Simulation summary

With hybrid DFT (HSE06), we obtain for a near-interface V_Si at SiO2/relaxed Si0.5Ge0.5(001) (4.9 Å into the Si0.5Ge0.5 from interface 2, at a site bonded to 2 Ge + 2 Si) (remark: one site in one model; one charge is only metastable; not converged with the cell's size; this method missed its lab check) an E_t − E_v (+1/0), Si0.5Ge0.5 of -0.26 eV, a (+1/0) charge transition level below the CBM of Si0.5Ge0.5 of 1.19 eV, an E_t − E_v (+1/0), a-SiO2 of 3.99 eV and a CTL (+1/0) depth below the a-SiO2 CBM of 3.48 eV.